DFT results

compound & space group & case & functional & result \\
\hline
zinc cadmium selenide ZnCdSe$_2$ & P3m1, No. 156 & arsenic incorporated on the selenium sublattice (As$_{\mathrm{Se}}$) (next to 4 Zn), 6.25% As & DFT-PBE & lattice constant a 4.193 Å; lattice constant c 13.99 Å; mean distance from the doped site to its 4 nearest neighbours 2.464 Å; change in volume per atom -0.171 % \\
intermetallic TiMo$_7$ & Cmmm, No. 65 & tantalum incorporated on the titanium sublattice (Ta$_{\mathrm{Ti}}$), 1 in 4 & DFT-r2SCAN & lattice constant a 6.313 Å; lattice constant b 8.914 Å; lattice constant c 4.468 Å; mean distance from the doped site to its 8 nearest neighbours 2.744 Å; change in volume per atom 0.463 % \\
BiSb$_3$S$_3$Te$_3$ & - & atomically thin sheet & DFT-r2SCAN & lattice constant a 4.134 Å; lattice constant b 7.243 Å; height between the outermost atoms 7.039 Å \\
Al$_2$GaInN$_4$ & No. 8 & - & DFT-PBEsol & lattice constant a 11.89 Å; lattice constant b 3.223 Å; lattice constant c 11.22 Å \\
gallium aluminum nitride GaAlN$_2$ & P3m1, No. 156 & - & DFT-PBEsol & lattice constant a 3.149 Å; lattice constant c 10.19 Å \\
lutetium zinc tin carbide Lu$_6$ZnSnC$_2$ & P4/mmm, No. 123 & silicon incorporated on the carbon sublattice (Si$_{\mathrm{C}}$), 1 in 6 & DFT-PBEsol & lattice constant a 4.757 Å; lattice constant c 9.522 Å; mean distance from the doped site to its 6 nearest neighbours 2.564 Å; change in volume per atom 4.707 % \\
TaMoS2Se2 & P3m1 & As substituting for S (next to 3 Ta), 1 in 8 & PBE+D3(BJ) & lattice constant a 3.291 Å; lattice constant c 12.35 Å; mean distance from the doped site to its 3 nearest neighbours 2.578 Å; change in volume per atom 0.334 % \\
TiTaAl2 & Cmmm & Mo substituting for Ta, 1 in 9 & DFT-PBEsol & lattice constant a 5.582 Å; lattice constant b 8.166 Å; lattice constant c 2.798 Å; mean distance from the doped site to its 12 nearest neighbours 2.808 Å; change in volume per atom -0.584 % \\
W$_2$Mo$_3$S$_3$Se$_7$ & Cm, No. 8 & phosphorus incorporated on the sulfur sublattice (P$_{\mathrm{S}}$) (site 3 of 3), 1 in 6 & r2SCAN+D3(BJ) & lattice constant a 12.74 Å; lattice constant b 3.282 Å; lattice constant c 14.74 Å; mean distance from the doped site to its 3 nearest neighbours 2.411 Å; change in volume per atom -0.981 % \\
BeGeAs$_2$ & R3m, No. 160 & tellurium incorporated on the arsenic sublattice (Te$_{\mathrm{As}}$) (next to 1 Be and 3 Ge), 1 in 14 & DFT (LDA) & lattice constant a 3.817 Å; lattice constant c 18.65 Å; mean distance from the doped site to its 4 nearest neighbours 2.610 Å; change in volume per atom 2.283 % \\
diamond-cubic germanium & - & substitutional silicon (Si$_{\mathrm{Ge}}$), 1 in 32 & DFT-r2SCAN & lattice constant a 5.665 Å; mean distance from the doped site to its 4 nearest neighbours 2.412 Å; change in volume per atom -0.485 % \\
MgAgN & Pnma & - & DFT-PBEsol & lattice constant a 7.599 Å; lattice constant b 3.568 Å; lattice constant c 5.714 Å; density 6.267 g/cm³; mean distance to the nearest neighbour 2.244 Å; shortest distance between two atoms 2.208 Å \\